Compound	Space group	System	Method	Remark	Result
HfZrO4	P21	H on O's site, an ordered alloy, on the 2a site with 2 Zr + 1 Hf + 1 O neighbours at a mean 2.21 Å	r²SCAN	-	shortest H–Zr bond length, q = 0 2.08 Å; H off-site displacement, q = 0 0.20 Å; shortest H–Zr bond length, q = -1 2.03 Å; H off-site displacement, q = -1 0.46 Å
splitting of SiF₃-OGe(OH)₃ (model cluster for the oxide of SiGe) at its Si–O bond with HF₂⁻ as the etchant in aqueous medium	-	3 extra explicit H2O, [etchant] = 1 M, associative pathway	B3LYP-D4/C-PCM	this method missed its lab check	Gibbs free energy increase at 25 °C between the two points that define the ωB97M-V barrier 26.7 kJ/mol
clean Cu(111) surface	-	surface Cu atom (bonded to 9 Cu, and to Cl of the adsorbate; 0.1 Å above the adsorbate-free surface's top heavy atom; one of 4 alike) beside reacted Si2Cl6 (split into Cl5Si2 (on Cu) and Cl (on Cu)), adsorption density 1.14 nm⁻²	PBEsol ΔSCF on r2SCAN+rVV10 geometries	its lab check passed, but had no case like this; other products may be lower	Cu 2p3/2 binding energy (referenced to the Fermi level, calibrated to one measured line) 932.59 eV; Cu 2p3/2 core-level shift with respect to the substrate line -0.22 eV
BCl3 adsorbed on Si(100)-(2×1), with one OH and one H on each dimer, and every OH on the same side of the row	-	coverage 0.85 per nm², intact	ωB97M-V//r2SCAN+rVV10	not checked against measurements; at best metastable, as a reacted form is lower in r2SCAN+rVV10	adsorption energy (negative if bound) -1.20 eV